DFT results

Formula & Symmetry & Theory & Volume [Å³ per atom] \\
\hline
orthorhombic GaLa$_3$Te$_6$ & Cmc2$_1$, #36 & r2SCAN & 36.5 \\
monoclinic WCdSr$_2$O$_6$ & - & r2SCAN+rVV10 & 13.5 \\
monoclinic V$_4$Al$_2$O$_{13}$ & C2/m, #12 & r2SCAN & 11.3 \\
K2PdHg2 & Cmce & optB86b-vdW & 29.9 \\